Q: What does r²SCAN + SOC give for V₂FeSi (Ama2)?
A: The m_orb(Fe) for M ∥ c is 0.035 Bohr magnetons and the orbital magnetic moment of iron with spins along the a axis is 0.033 Bohr magnetons.

Task: estimate the r²SCAN + SOC result for V₅PdPt₄ (P4/mmm).
Answer: magnetocrystalline anisotropy energy per unit volume -1.67 MJ/m³ and magnetic anisotropy ΔE -0.30 meV per magnetic atom

Task: estimate the r²SCAN result for ekanite (Ca₂ThSi₈O₂₀) (300 K).
Answer: ω at 50% κph accumulation (100 nm grains) 123 cm⁻¹

Q: What does r²SCAN + SOC give for holes in BaSr2S3 (P-3m1)?
A: The maximum PF/τ at 600 K is 38 ×10¹⁰ W/(m K² s) and the maximum PF/τ at 900 K is 62 ×10¹⁰ W/(m K² s).